DFT results

Crystal  Theory  Remark  Result
amorphous Si66Zr19La15 oxynitride with 59% N  r2SCAN+rVV10  a learned potential made the glass  Cahill–Pohl κ_min at 300 K 1.1 W/(m·K); high-temperature k_min from the Cahill model 1.4 W/(m·K); P-wave velocity V_P 6.53 km/s; shear wave velocity 3.53 km/s
a-Ti0.54Ni0.46  DFT (r2SCAN)  a learned potential made the glass; some cells are partly ordered  harmonic specific heat at 100 K 0.271 J g⁻¹ K⁻¹; harmonic specific heat at 150 K 0.359 J g⁻¹ K⁻¹; harmonic specific heat at 200 K 0.402 J g⁻¹ K⁻¹; harmonic specific heat at 250 K 0.425 J g⁻¹ K⁻¹; harmonic specific heat at 300 K 0.438 J g⁻¹ K⁻¹; harmonic specific heat at 400 K 0.452 J g⁻¹ K⁻¹
melt-quenched amorphous Ge0.43Te0.33Se0.24  r2SCAN+rVV10  a learned potential made the glass  specific mass 5.11 g/cm³
amorphous H32N31Si30B7 at 2.419 g/cm³  r2SCAN+rVV10  a learned potential made the glass; this method failed its lab check; its conductivities tend to be low  harmonic (Allen-Feldman) thermal conductivity at 100 K 0.376 W/(m·K); harmonic (Allen-Feldman) thermal conductivity at 150 K 0.566 W/(m·K); harmonic (Allen-Feldman) thermal conductivity at 200 K 0.708 W/(m·K); harmonic (Allen-Feldman) thermal conductivity at 250 K 0.816 W/(m·K); harmonic (Allen-Feldman) thermal conductivity at 400 K 1.02 W/(m·K); harmonic (Allen-Feldman) thermal conductivity at 500 K 1.09 W/(m·K)